Task: estimate the HSE06 ΔSCF on r2SCAN+rVV10 geometries result for a C atom (in C10H30N5Ta; bonded to 3 H and N; one of 10 alike) of reacted Ta(NMe2)5 (split into C8H24N4Ta (on Hf and O) and C2H6N (on Hf)) on clean (001)-oriented monoclinic HfO2 surface (adsorbed at an areal density of 0.95/nm²) (remark: not checked against measurements; the surface is metastable, as it has a lower form; includes a rearrangement of the slab; other products may be lower).
Answer: core-level C 1s binding-energy shift (relative to C bonded to 3 H and N in gaseous Ta(NMe2)5) -0.08 eV